compound & space group & functional & bulk modulus [GPa] \\
\hline
triclinic ordered KI$_{0.25}$Cl$_{1.75}$ & P1 & r2SCAN meta-GGA & 11 \\
monoclinic AgAl$_{2}$Cu$_{3}$Ni & Cm & DFT (PBEsol) & 148 \\
cubic In$_{2}$LaPd & Fm$\bar{3}$m & DFT-LDA & 88 \\
monoclinic Cl$_{4}$InNa$_{2}$Tl & P2/m & MACE-MPA-0 (machine-learned potential) & 19 \\
TaNb3Ni2 & Fmm2 & SevenNet-l3i5 (machine-learned potential) & 206 \\
trigonal La$_{2}$Rh & P$\bar{3}$m1 & DFT (PBEsol) & 24 \\
monoclinic Cd$_{2}$OTe$_{3}$Zn$_{2}$ & C2 & DFT (PBEsol) & 57 \\
orthorhombic N$_{4}$Ta$_{2}$TiZr & Pmm2 & DFT (PBEsol) & 312 \\